We ran r²SCAN on Os and Sb on each other's sites in OsSbSe in P21/c (charge: 0) and found that its antisite pair formation energy (nearby sites) is 5.36 eV.

When the Al_Si–Si_Al double antisite in orthorhombic AlSiP3 in #62 (charge: 0) is calculated with r²SCAN, the antisite pair formation energy (nearby sites) is 0.99 eV.